compound	symmetry	theory	remark	energy of mixing from Mg3Zn2Sn and Cd3Zn2Sn in the P4/mmm structure [meV/atom]
Cd3 Mg3 Sn2 Zn4	I4/mmm, No. 139	DFT-r2SCAN	doubtful: the cell and its end members may not have kept one structure	-9.383